DFT results

r²SCAN gives monoclinic nickel iridium antimonide NiIr$_{3}$Sb$_{8}$ (space group P2/m, monoclinic) an absorption of a small sphere in water (400 to 700 nm) of 8.6 μm²/μm³ and an absorption of a small sphere in water (700 to 1350 nm) of 5.5 μm²/μm³.

r²SCAN gives orthorhombic Pt$_{6}$AuZn$_{5}$ intermetallic (space group Immm, orthorhombic) an absorption of a small sphere in water (400 to 700 nm) of 19 μm²/μm³ and an absorption of a small sphere in water (700 to 1350 nm) of 5.6 μm²/μm³.

r²SCAN gives Y2CuAu4Ga3 (space group P-4m2) an absorption of a small sphere in water (400 to 700 nm) of 25 μm²/μm³ and an absorption of a small sphere in water (700 to 1350 nm) of 4.7 μm²/μm³.

r2SCAN+rVV10 predicts that monoclinic bismuth selenide Bi$_{3}$Se$_{4}$ (space group C2/m, monoclinic) has an absorption of a small sphere in water (400 to 700 nm) of 9.1 μm²/μm³ and an absorption of a small sphere in water (700 to 1350 nm) of 3.8 μm²/μm³.

r²SCAN predicts that cubic NbV$_{4}$W intermetallic (space group F-43m, cubic) has an absorption of a small sphere in water (400 to 700 nm) of 9.4 μm²/μm³ and an absorption of a small sphere in water (700 to 1350 nm) of 2.7 μm²/μm³.

r²SCAN gives orthorhombic LaIrGeSi (space group Cmcm, orthorhombic) an absorption of a small sphere in water (400 to 700 nm) of 18 μm²/μm³ and an absorption of a small sphere in water (700 to 1350 nm) of 8.0 μm²/μm³.

r²SCAN predicts that orthorhombic MgPdPt intermetallic (space group Pnma, orthorhombic) has an absorption of a small sphere in water (400 to 700 nm) of 18 μm²/μm³ and an absorption of a small sphere in water (700 to 1350 nm) of 5.1 μm²/μm³.

r²SCAN gives monoclinic La$_{3}$PtIn intermetallic (space group C2/m, monoclinic) an absorption of a small sphere in water (400 to 700 nm) of 22 μm²/μm³ and an absorption of a small sphere in water (700 to 1350 nm) of 5.1 μm²/μm³.

r²SCAN gives La3Pd4Al2 (space group C2/m) an absorption of a small sphere in water (400 to 700 nm) of 23 μm²/μm³ and an absorption of a small sphere in water (700 to 1350 nm) of 5.4 μm²/μm³.

r²SCAN predicts that ScMgAg (space group I4mm) has an absorption of a small sphere in water (400 to 700 nm) of 25 μm²/μm³ and an absorption of a small sphere in water (700 to 1350 nm) of 6.9 μm²/μm³.

r²SCAN gives rhombohedral Sc$_{4}$Ni$_{2}$CuGa intermetallic (space group R-3m, rhombohedral) an absorption of a small sphere in water (400 to 700 nm) of 18 μm²/μm³ and an absorption of a small sphere in water (700 to 1350 nm) of 12 μm²/μm³.

r2SCAN+rVV10 gives monoclinic gold aluminum telluride AuAlTe (space group C2/m, monoclinic) an absorption of a small sphere in water (400 to 700 nm) of 8.2 μm²/μm³ and an absorption of a small sphere in water (700 to 1350 nm) of 1.8 μm²/μm³.